MgTaZr₂ (space group Cmmm) / BEEF-vdW / enthalpy of formation: 0.1 eV atom⁻¹
N₅Nb₂VZr₂ (space group P3m1) / GGA-PBEsol / room-temperature resistivity: 30 μΩ cm
LuNi₂Si₂ (space group I4/mmm), -1% [100] uniaxial strain / SOGGA / average DOS within approximately ±0.2 eV of the Fermi level: 0.622 states/eV per atom / E_strained − E_unstrained: 0.858 meV/atom / longitudinal stress in uniaxial tension (+) or compression (−): -1.865 GPa
AgCuSe₄SiZn (space group I4̄) / HSE / enthalpy of formation: -0.5 eV atom⁻¹
Al₂C₂Ca (space group P3̄m1) / LDA / effective mass of electrons: 0.38 mₑ
elpasolite Cl₆Cs₂LaLi (space group Fm3̄m) / GGA-PBEsol / enthalpy of formation: -2.2 eV atom⁻¹
BrClH₂Pb₂Se₂ (space group Cm) / r2SCAN+rVV10 / mean atomic volume: 25 Å³/atom
Ag₄HfMg (space group Cmmm) / r²SCAN / mean atomic volume: 18 Å³/atom
HgLi₂Se₃SiTe (space group Cm) / GGA-PBEsol / calculated band gap E_g: 0.9 eV
TiMnRhSi (space group F-43m) / PET-OMat-S (machine-learned potential) / G_H: 118.1 GPa / Hill Young's modulus E_H: 297.2 GPa / elastic tensor component C11: 382.4 GPa / elastic tensor component C12: 115.7 GPa / elastic tensor component C44: 109.0 GPa / Poisson's ratio (Voigt–Reuss–Hill average): 0.258
CaS₃ (space group Aea2), -1.5% (001) biaxial strain / GGA-PBEsol / E_strained − E_unstrained: 2.204 meV/atom / average in-plane stress (tensile positive): -1.105 GPa
GaNbO₄ (space group C2/m), (010) biaxial strain, ε_∥ = +4.5%, ε_⊥ = 0 / PET-MAD-S 1.6 (machine-learned potential) / E_strained − E_unstrained: 52.43 meV/atom / average in-plane stress (tensile positive): 12.97 GPa
Cr₃Ta₄ (space group P6/mmm), under uniaxial strain of +3.6% in the [0001] direction, other dimensions fixed / HISS+SOC / average DOS within approximately ±0.2 eV of the Fermi level: 0.564 states/eV per atom / E_strained − E_unstrained: 23.21 meV/atom / longitudinal stress in uniaxial tension (+) or compression (−): 13.27 GPa
YMn2Si2 (space group I4/mmm), on the lattice of ScMn2Si2 / GGA-PBEsol / ⟨d_NN⟩: 2.414 angstrom / mean Y-site bond distance (CN = 16): 3.024 angstrom
FePbRuZr (space group F4̄3m) / HSE / compression modulus: 185 GPa
C49 Si₂Ti / r²SCAN / frequency of the lowest Γ-point optical mode (negative values denote imaginary frequencies): 199.0 cm-1